DFT-r2SCAN predicts that Cs3Cu6Ti2ReTe4Se8 (P1) has a ΔEf of -0.73 eV/atom.

DFT-r2SCAN gives Ta3W13SnBi (I4mm) a ΔEf of 0.03 eV/atom.

DFT-r2SCAN gives Mn3As4 (C2/m) a ΔEf of -0.32 eV/atom.

r2SCAN+rVV10 predicts that Ba7AgGa5Se15 (P31c) has a ΔEf of -1.58 eV/atom.

DFT-r2SCAN gives SrLa3W3ReN12 (R3) a ΔEf of -1.03 eV/atom.

DFT-r2SCAN gives Zr2O (P-3m1) a ΔEf of -1.92 eV/atom.

DFT-r2SCAN predicts that Na2Mg2NiGa4Al18Ti2O41 (C2/m) has a ΔEf of -3.00 eV/atom.

DFT-r2SCAN gives CdGa7Al7PbAs16 (C2) a ΔEf of -0.46 eV/atom.

r2SCAN+U predicts that CdNi12O6(OH)10F4 (C2/m) has a ΔEf of -1.35 eV/atom.

DFT-r2SCAN gives Tl3InZr2O10 (Pmc21) a ΔEf of -1.98 eV/atom.

DFT-r2SCAN gives Y2ScN3 (P-3m1) a ΔEf of -1.98 eV/atom.

DFT-r2SCAN gives Mn4ZnC2 (Pnma) a ΔEf of -0.04 eV/atom.

DFT-r2SCAN predicts that K2Zn2ZrS5 (Cmc21) has a ΔEf of -1.39 eV/atom.

DFT-r2SCAN gives SrBON (P21/c) a ΔEf of -2.18 eV/atom.

DFT-r2SCAN gives stibiotantalite (TaSbO4) a ΔEf of -2.43 eV/atom.

DFT-r2SCAN predicts that boric oxide (B2O3) (I-43d) has a ΔEf of -2.49 eV/atom. In the lab, B2O3 (phase not stated) shows a formation enthalpy of -302 kcal/mol, or -2.619 eV/atom (298 K, crystalline).

DFT-r2SCAN gives ScZr3Si5Sb (Cmcm) a ΔEf of -0.75 eV/atom.

DFT-HSE06 predicts that Ba4Pb3TiO12 (Im-3m) has a ΔEf of -2.05 eV/atom.

DFT-HSE06 gives Cu4Si4As4SeS3 (R3m) a ΔEf of -0.35 eV/atom.

DFT-HSE06 predicts that AlSi3C3N (P3m1) has a ΔEf of -0.56 eV/atom.

r2SCAN+U predicts that BiCoGeO5 (Pbam) has a ΔEf of -1.53 eV/atom.

DFT-r2SCAN gives Pt4ZnGa4Si3 (P-42m) a ΔEf of -0.57 eV/atom.

DFT-r2SCAN predicts that CsPt3In4 (P4/mmm) has a ΔEf of -0.42 eV/atom.

r2SCAN+U gives Sr3Fe2TiO8 (P4/mmm) a ΔEf of -2.76 eV/atom.